DFT results

At the PBEsol level, polar orthorhombic (Pca21) ZrO₂ ((011) film at 0% biaxial strain, uniform polarization reversal with oxygen crossing the cation planes, through Pbcm) (remark: not checked against measurements) shows an energy barrier for polarization reversal of 137.8 meV per formula unit and a switched charge density along c divided by two (Ps) of 66.2 μC/cm2.

At the r2SCAN+rVV10 level, Zr(NMe2)4 adsorbed on bare MgO(100) (coverage 0.71 per nm², intact) shows an energy cost of deforming the surface to its adsorbed geometry of 0.69 eV, a deformation energy of the adsorbate of 1.22 eV, an interaction term of the adsorption energy, with adsorbate and surface in their deformed geometries of -3.83 eV and a nonlocal correlation contribution to the adsorption energy (dispersion) of -0.89 eV.

At the r2SCAN molecular dynamics level, the recoil ejection of NH3 from the surface of (100) surface of TiN, initially bare, with 16.8 hydrogen atoms added per square nanometer (kick along the outward normal to the group NH3 as a whole, which has 1 N-Ti bond to the surface and whose N lies 0.49 Å below the highest atom, 0.71 nm² cell at 0 K, one trajectory after a recoil of 1.636 eV) (remark: may be off, as the trajectory didn't conserve energy well) shows a pull-back force on NH₃ at 13.3 fs of 1.19 eV/Å, a pull-back force on NH₃ at 28.3 fs of 0.79 eV/Å, a pull-back force on NH₃ at 49.3 fs of 0.37 eV/Å, a pull-back force on NH₃ at 76.3 fs of 0.11 eV/Å and a pull-back force on NH₃ at 106.3 fs of 0.02 eV/Å.

At the LAK on r2SCAN geometries level, an In atom (bonded to 5 O; to 6 O without the defect; 2.54 Å from the defect) at an O vacancy holding one H (charge +1; as H on metal; the missing O was bonded to 3 In; nearest metals In at 2.1 Å, In at 2.3 Å, In at 2.5 Å, Zn at 3.4 Å and In at 3.5 Å) in amorphous In-Ga-Zn oxide (In:Ga:Zn = 5:1:6) (remark: such values missed their lab check, which had only other elements; a learned potential made the glass) shows a QCC C_Q for In-115 of 302 MHz.

According to BEEF-vdW on rev-vdW-DF2 geometries, an ordered monolayer of the thiol C11H25NS (R-SH → RS* + ½ H2, R = 11-aminoundecyl) on (111) face of bare nickel (3.85 molecules per nm², 1 per cell) (remark: this kind of calculation missed its lab check; such changes were mostly too negative) has a change in work function after coating (Δφ) of -2.22 eV.

According to HSE06 on r2SCAN geometries, an In atom (bonded to 6 O; 2.68 Å from the defect) at interstitial H (charge +1; as a hydroxyl; nearest metals In at 2.4 Å, In at 2.6 Å, In at 2.7 Å, In at 2.9 Å and In at 3.0 Å) in am-In₂O₃ (remark: such values missed their lab check, which had only other elements; a learned potential made the glass) has a QCC C_Q for In-115 of 193 MHz.

According to dielectric-dependent range-separated hybrid r2SCAN, free-standing single layer of 1T-HfS₂ with one adsorbed silicon atom (remark: such values missed their lab check) has a (0/1-) defect level above the top of the valence band of 2.87 eV, a (0/1-) defect level below the bottom of the conduction band of 0.19 eV and a position of the 0/-1 defect transition level relative to E_vac of -4.63 eV.

At the HSE06 level, a Si atom (bonded to 4 Si at 2.34 to 2.35 Å; 2.6 Å from the defect's centre; 7.5 Å into the Si from the interface) at interstitial H (charge -1; 7.3 Å into the Si from the interface) in a stack of fully strained Si₀.₅Ge₀.₅ on Si(001) (remark: one small model of the interface) shows a ground-state IAO charge of Si of -0.01 e.

At the HSE06 at r2SCAN's lattice level, Al on La's site next to F on O's site in hexagonal La2O3 [P-3m1] (charge +1, at a 6-fold site of O, Cs symmetry, local vibrational mode: the 3rd highest of 4, mostly of atoms other than the defect's Al and F) (remark: its lab check passed, but had no case like this) shows a harmonic vibrational frequency (70-site supercell, single k-point) of 664 1/cm.

At the HISS level, Al on Ge's site next to S on Ge's site in diamond-cubic Ge [Fd-3m] (net spin 0 μB at charge +1 and 1 μB at charge 0) (remark: such barriers missed their lab check, and real ones can be far lower) shows a Marcus-theory energy barrier to electron capture, initial charge +1 of 0.30 eV and a classical h⁺ capture barrier (CCD curve crossing, q_initial = 0) of 2.10 eV.

According to r2SCAN+rVV10, the band of the Al-O stretch of OH bonded to Al and In (one mode per cell) at the reacting site before the step O-H* + O-AlCl2* → (O)2AlCl* + HCl (earlier: AlCl3 monomer binds at O-H and loses Cl as HCl) on a-InGaZnO₄ with 6.9 surface OH sites per nm² (1.2 nm² cell) (remark: not checked against measurements; one small patch, and a learned potential made the glass; other bonds also changed, which the equation doesn't show) has an infrared intensity I⊥ (per cell, field perpendicular to the surface plane) of 46 km/mol.

According to DD-RSH-CAM, a Ce-on-C substitution (Ce_{C}) in Si₂CN₄ [Aea2, #41] (remark: this charge state isn't settled) has a nearest-neighbour Ce–N distance, charge state +4 of 2.50 Å, a Ce displacement from the ideal lattice site, charge state +4 of 2.24 Å, a nearest-neighbour Ce–N distance, charge state +3 of 2.53 Å, a Ce displacement from the ideal lattice site, charge state +3 of 2.12 Å, a nearest-neighbour Ce–N distance, charge state +1 of 1.84 Å and a Ce displacement from the ideal lattice site, charge state +1 of 1.68 Å.

According to r2SCAN+rVV10//rev-vdW-DF2, the reaction Rh(Me-amd)(CO)2(g) + O2(g) → Rh(s) + CH3NC(CH3)NCH2(g) + 2 CO2(g) + 1/2 H2(g) (Me-amd: N,N'-dimethylacetamidinate) (remark: this method missed its lab check, putting depositions too far uphill) has a ZPE-uncorrected reaction energy (electronic energies only) of -3.78 eV, a thermodynamic driving force as ΔG of reaction at 200 °C, each gas at 1 bar of -4.67 eV, a thermodynamic driving force as ΔG of reaction at 300 °C, each gas at 1 bar of -4.83 eV and a thermodynamic driving force as ΔG of reaction at 400 °C, each gas at 1 bar of -5.00 eV.

At the LAK with a full core hole on r2SCAN geometries level, an O atom (neighbours Ga at 1.82 Å (which has 4 O), In at 2.08 Å (5 O), In at 2.11 Å (4 O); 2.57 Å from the defect) at an O vacancy (charge 0; the missing O was bonded to 2 In and 1 Ga; nearest metals In at 1.3 Å, In at 1.9 Å, Ga at 2.6 Å, Zn at 3.1 Å and In at 3.9 Å) in In-Ga-Zn oxide (amorphous, 4:1:1 metal atomic ratio) (1 eV broadening, energy scale calibrated to ZnO's measured peak) (remark: not checked against measurements; a learned potential made the glass) shows an O K-edge absorption cross section at the 1st of 4 peaks of 0.70 Mb, an O K-edge absorption cross section at the 2nd of 4 peaks of 0.84 Mb, an absolute height of the 3rd of 4 oxygen K-edge absorption peaks of 0.92 Mb and an O K-edge NEXAFS peak height (absolute cross section, 4th of 4 peaks) of 0.84 Mb.

According to HSE06, extra O atom at an interstitial site near the amorphous HfO₂/amorphous InGa₃Zn₂O₈ interface (1.0 Å into the amorphous InGa3Zn2O8 from interface 2, bonded to 1 Hf + 1 In + 2 O at charge +2, bonded to 2 Hf + 1 In at charge -2) (remark: one site in one model; not converged with the cell's size; this method missed its lab check) has an effective correlation energy U_eff at charge state +1 of 0.86 eV.

According to r2SCAN, K on Ti's site in amorphous Ti42Si8N50 (mean over sites) (remark: not checked against measurements; a learned potential made the glass; some hops differ from the host atom's; only 1 site gave a value; sites were chosen for an easy hop of the host's atom) has an impurity–vacancy binding energy with a neighboring V_Ti (positive values mean attraction) of 0.26 eV.

At the PBEsol on r2SCAN geometries level, Zr interstitial in a-Ru₄₆W₂₈N₂₆ (relaxed from the largest voids, mean over sites) (remark: not checked against measurements; a learned potential made the glass) shows a solution energy with bulk zirconium as the reference state of -2.23 eV.

At the HSE06 level, an interstitial Li atom next to a Fe-on-Ga substitution (Liᵢ–Fe_{Ga}) in beta-Ga₂O₃ [C2/m, #12] (charge +1, spin 5/2, on the Ga site with 6 O at a mean 2.00 Å, about C1 symmetry, nucleus: O with 2 Ga at 1.83 to 1.96 Å and 1 Fe at 1.94 Å, 1.94 Å from the atom with the most spin) shows an a_iso(¹⁷O) of -13.7 MHz, an anisotropic part b of the ¹⁷O hyperfine interaction (A∥ = a_iso + 2b) of -2.59 MHz, a ¹⁷O quadrupole coupling constant of 4.41 MHz, a η of 0.64, a spin density integrated over the atom's Voronoi cell of 0.147 electrons and a s-orbital spin population in the atom's PAW sphere of 0.008 electrons.

At the r2SCAN level, Pb substituting for Au at the Σ7 (321)[-111] symmetric tilt grain boundary in fcc Au (one Pb atom per 0.32 nm² of boundary, pulled along its normal at 0 K with the lateral lattice held, 44-site bicrystal 5.1 Å across at its narrowest with boundaries 12 Å apart, strain counted from the clean bicrystal's length) (remark: a rearranged structure's, as its atoms slid first) shows an Au–Au separation of the most stretched neighbour pair at the critical strain (peak stress) of 4.13 Å, a radius of the largest void at peak stress, measured to the nearest nucleus of 2.3 Å and a largest lateral slip between neighbouring atoms at the highest stress of 0.7 Å.

According to r2SCAN, the F-43m phase of GaAs with Hg-for-Ga substitution at 6.25% of the Ga positions (doping level 1.4×10²¹ cm⁻³) (periodic array of neutral dopants, at the undoped r2SCAN lattice) (remark: not checked against measurements) has a difference in Fermi level depth in the valence band (with SOC minus without, undoped host, rigid bands, equal hole count) of 0.102 eV.

According to rev-vdW-DF2//r2SCAN+rVV10, the reaction O-H* + InMe3 → O-InMe2* + CH4 (first ligand exchange) on OH-terminated 4H-SiC(0001) with one OH per surface Si (0.98 nm² cell) (remark: r2SCAN+rVV10 missed its lab check on barriers; on the hexagonally stacked one of this polytype's two terraces) has an E_act (adsorbed reactants → TS) of 0.56 eV, a transition state energy ETS referenced to the non-interacting reactants of 0.01 eV, a reverse barrier from the adsorbed products of 1.72 eV and an overall activation energy (maximum energy increase from any state to any later state, including desorption) of 0.56 eV.

At the transition-state theory with Eckart tunneling on PW6B95-D3(BJ)//ωB97X-D3(BJ) (ωB97X-V for some structures) level, the gas-phase silylation WOF4 + SiH2Cl2 → WO(SiHCl2)F3 + HF (remark: not checked against measurements) shows a log₁₀[k∞(100 °C)/(cm³ molec⁻¹ s⁻¹)] of -41.9, a log₁₀[k∞(200 °C)/(cm³ molec⁻¹ s⁻¹)] of -36.1, a log₁₀[k∞(300 °C)/(cm³ molec⁻¹ s⁻¹)] of -32.3 and a log₁₀[k∞(400 °C)/(cm³ molec⁻¹ s⁻¹)] of -29.5.

According to r2SCAN+rVV10//rev-vdW-DF2, the reaction RuCp2(g) + [AlH(CH3)2]3(g) → RuAl(s) + 2 Al(CH3)3(g) + 2 CpH(g) + 1/2 H2(g) (remark: this method missed its lab check, putting depositions too far uphill) has a ZPE-uncorrected reaction energy (electronic energies only) of 0.18 eV.

At the ωB97M-V/SMD//B3LYP-D4 level, the transition state in the aqueous cleavage of the Ge-H bond of GeH2(GeH3)-H (a cluster model of germanium) by acid hydrolysis with H3O⁺ (3 further explicit waters, etchant at 1 mol/L, direct path with no adduct; at this point: Ge-O forms, Ge-H breaks and 2 H transfers) shows a Wiberg bond order between the central Ge and the leaving H of 0.40, an IAO partial charge of the central Ge of 0.49 e, a net atomic charge of the leaving H from IAO population analysis of -0.14 e and a Ge-O WBO (bond being formed) of 0.23.